DFT results

At the r2SCAN+rVV10 level, the band of the bend of CH bonded to two C and Ru (the 5th highest in wavenumber of 6 such; 2 modes per cell) at the reacting site before the step O-Ru(C5H5)(CO)2* + H2O → O-Ru(OH)(CO)2* + CpH (earlier: RuCpEt(CO)2 binds at O-H and loses Et as C2H6) on low-cristobalite SiO$_{2}$(101) (single-silanol coverage: 4.9 nm⁻²) (1.6 nm² per periodic cell) (remark: not checked against measurements) shows an absolute IR intensity A per cell (E-field perpendicular to the surface) of 2.1 km/mol.